Calculated properties

Sn5S4Se6 (C2/m) by r²SCAN+D3(BJ) -> mean distance d_avg of the 6 nearest atoms from the Sn site 2.655 Å
Sn2CrTe6 (C2/m) by r²SCAN+rVV10 -> mean distance d_avg of the 6 nearest atoms from the Sn site 2.976 Å